Relaxed structures from a DFT study of gaseous Fe(cod); name: (1,5-cyclooctadiene)iron

They can include metastable forms and fragments. An ion may have rearranged or come apart. Learned potentials proposed many of the starting structures.

The neutral form of Fe(cod) (8 C, 1 Fe and 12 H atoms, triplet), relaxed in ωB97X-D3(BJ):
21
pbc="F F F"
Fe -1.592 -0.036 -0.903
C 0.145 -1.857 0.43
C -0.124 -0.742 1.475
C -1.24 0.221 1.072
C -0.995 1.427 0.352
C 0.38 1.869 -0.133
C 1.177 0.765 -0.878
C 0.293 -0.242 -1.61
C -0.159 -1.453 -1.007
H -0.49 -2.727 0.669
H 1.189 -2.213 0.532
H -0.373 -1.212 2.44
H 0.797 -0.167 1.659
H -2.152 0.194 1.686
H -1.725 2.239 0.487
H 0.23 2.72 -0.817
H 0.99 2.263 0.704
H 1.863 1.245 -1.595
H 1.825 0.225 -0.169
H 0.351 -0.235 -2.708
H -0.389 -2.286 -1.687

The cation of Fe(cod) (8 C, 1 Fe and 12 H atoms, charge +1, quartet), relaxed in ωB97X-D3(BJ):
21
pbc="F F F"
Fe -1.622 -0.038 -0.925
C 0.066 -1.897 0.42
C -0.067 -0.766 1.47
C -1.142 0.266 1.163
C -0.956 1.447 0.472
C 0.326 1.907 -0.196
C 1.2 0.794 -0.827
C 0.424 -0.283 -1.571
C -0.032 -1.471 -1.033
H -0.711 -2.657 0.6
H 1.026 -2.421 0.576
H -0.305 -1.231 2.438
H 0.892 -0.254 1.613
H -2.097 0.153 1.695
H -1.753 2.2 0.545
H 0.055 2.643 -0.971
H 0.932 2.467 0.538
H 1.892 1.269 -1.537
H 1.833 0.319 -0.066
H 0.392 -0.197 -2.666
H -0.351 -2.25 -1.738

The anion of Fe(cod) (8 C, 1 Fe and 12 H atoms, charge -1, quartet), relaxed in ωB97X-D3(BJ):
21
pbc="F F F"
Fe -1.676 -0.04 -0.953
C 0.15 -1.86 0.43
C -0.106 -0.742 1.471
C -1.224 0.21 1.061
C -0.993 1.418 0.344
C 0.378 1.873 -0.13
C 1.182 0.767 -0.859
C 0.294 -0.233 -1.59
C -0.161 -1.446 -1
H -0.501 -2.719 0.672
H 1.192 -2.234 0.533
H -0.355 -1.208 2.441
H 0.822 -0.174 1.652
H -2.14 0.164 1.667
H -1.726 2.227 0.476
H 0.222 2.712 -0.831
H 0.986 2.287 0.704
H 1.873 1.243 -1.578
H 1.832 0.237 -0.142
H 0.344 -0.206 -2.688
H -0.393 -2.278 -1.68
